Simulation summary

| Formula | System | Theory | Result |
|---|---|---|---|
| TiBr<sub>4</sub> adsorbed on silicon (100)-(2×1) terminated with one H per dimer atom | non-dissociative adsorption, θ = 0.85 nm⁻² | r²SCAN+rVV10 | shortest nonbonded distance from adsorbate Ti to surface H 2.95 Å; largest change in Br-Ti bond length on adsorption 0.007 Å |
| the first intermediate in the aqueous cleavage of the Si-O bond of SiF3-OSiF3 (a cluster model of SiO2) by water | 3 further explicit waters, in pure water, associative path; at this point: adduct | B3LYP-D4/C-PCM | Si-O distance (bond to the leaving group) 1.676 Å |